{"formula": "Sc2AlIn3N6", "sg": "#8", "xc": "PBE", "electron effective mass m* [mₑ]": 0.20}
{"formula": "HfSiC2", "sg": "#156", "xc": "GLLB-SC", "electron effective mass m* [mₑ]": 0.42}
{"formula": "Mg5HgSTe2Se3", "sg": "#8", "xc": "GLLB-SC", "electron effective mass m* [mₑ]": 0.23}
{"formula": "In2ScGaO6", "sg": "#146", "xc": "PW91", "electron effective mass m* [mₑ]": 0.28}
{"formula": "Al12SbP3As8", "sg": "#8", "xc": "LDA", "remark": "doubtful", "electron effective mass m* [mₑ]": 0.35}
{"formula": "Zn4CdS4Se", "sg": "Cm", "xc": "r2SCAN", "electron effective mass m* [mₑ]": 0.17}
{"formula": "ordered Mg0.75Zn0.125Cd0.125S", "sg": "#2", "xc": "r2SCAN", "electron effective mass m* [mₑ]": 0.35}
{"formula": "Sn2SSe", "sg": "Amm2", "xc": "rev-vdW-DF2", "electron effective mass m* [mₑ]": 0.19}